BLYP run on MoPt₄ (I4/m), +0.5% biaxial strain in the (001) plane finished: near-Fermi-level density of states (DOS, window half-width ≈ 0.2 eV) = 0.909 states/eV per atom
GGA-PBEsol run on NaAsS2 (Pm) finished: bulk modulus B_0 = 27 GPa
r²SCAN run on GaInN₆Sc₄ (C2/m) finished: directional harmonic mean hole mass ⟨1/m_h*⟩⁻¹ = 0.566 mₑ
vdW-DF2 run on Ti2Mo2Pt (I4/mmm) (remark: doubtful: it includes the strain energy of another functional's geometry) finished: formation energy from the elements = -0.46 eV per atom
GGA-PBEsol run on As₂Ba₂NiZn (P6̄m2) finished: average volume per atom = 24.5 Å³/atom
GGA-PBEsol run on LiZnAs (lithium zinc arsenide) (P4/nmm) finished: Debye temperature from elastic constants = 272.9 K
PET-OMat-S (machine-learned potential) run on B₂FeO₆Tl (R3̄), on the lattice of InFeB2O6 finished: lowest zone-centre optic mode frequency (negative when imaginary) = 137.0 1/cm
DFT-LDA run on CePd₂Sb₂Zr (P3̄m1) (remark: not the ground state) finished: near-Fermi-level density of states (DOS, window half-width ≈ 0.2 eV) = 2.146 states/eV per atom, spin polarisation in the vicinity of the Fermi level = 64.42 %, max. atomic spin moment m_s = 0.427 μB